Computed values

Au2InTi in P4/mmm, No. 123; r2SCAN-L; net magnetization 0.23 μB per atom
BCrO4 in I-4, No. 82; r2SCAN-L; net magnetization 0.17 μB per atom
AgCrTa2 in P4/mmm, No. 123; HSE12s; mean density of states in a window of roughly ±0.2 eV centred on EF 0.623 states/eV per atom; average electron speed at the Fermi level 4.241 10⁵ m/s
Zn4CoIr7 in C2; HSE06; mean density of states in a window of roughly ±0.4 eV centred on EF 0.477 states/eV per atom; spin polarization near the Fermi level 11.39 %; highest spin magnetic moment among all atomic sites 2.283 μB
AuGaSc in P-6m2, No. 187; LDA; E_form -0.80 eV per atom
Co2InNi2U in P-4m2, No. 115; LDA (remark: doubtful: it includes the strain energy of another functional's geometry); E_form -0.18 eV per atom
CZTS (Cu2ZnSnS4) in Fmm2, No. 42; GW (G0W0@r2SCAN); theoretical bandgap 0.56 eV
GeSi8Sn3 in Cm, No. 8, uniaxial strain ε = -1.5% along [001]; PBEsol; mean density of states in a window of roughly ±0.4 eV centred on EF 0.118 states/eV per atom; energy difference ΔE with respect to the unstrained lattice 1.522 meV/atom; axial stress under uniaxial loading (tensile positive) -1.321 GPa